First-principles data

According to r2SCAN on r2SCAN+rVV10 geometries, a surface Hf atom (bonded to 5 O, and to O of the adsorbate; 1.1 Å below the adsorbate-free surface's top heavy atom) beside intact adsorbed EtCOOH on pristine (-111) facet of m-HfO2 (coverage 0.76 × 10¹⁴ cm⁻²) (remark: at best metastable, as a reacted form is lower; a bond of the surface opens) has a ground-state Bader charge of Hf of 2.62 e and a q_Bader(Hf) with the core hole (hole charge included) of 2.76 e.